When an H atom (neighbours Ga at 1.58 Å (which has 3 O), Zn at 1.96 Å (3 O); nearest O at 2.79 and 2.85 Å) at an O vacancy holding one H (charge -1; as H on metal; the missing O was bonded to 1 In, 1 Ga and 1 Zn; nearest metals Zn at 1.6 Å, Ga at 2.0 Å, In at 2.5 Å, Ga at 3.2 Å and Zn at 3.7 Å) in amorphous InGaZnO4 of low density (4.75 g/cm³) is calculated with r2SCAN meta-GGA (remark: such values missed their lab check, which had only other elements; a learned potential made the glass; metals trap two of the electrons, and in HSE06 such forms are almost never as stable as charge +1), the ²H quadrupolar coupling constant (C_Q) is 0.084 MHz and the quadrupolar asymmetry parameter ηQ is 0.08.